Crystal  Symmetry  Method  Cell parameter a [angstrom]  Cell parameter along the c axis [angstrom]  Density ρ [g/cm3]  Mean NN distance [angstrom]
Hf2Sn3S10  P-3m1  r2SCAN+D3(BJ)  3.642  29.57  5.053  2.554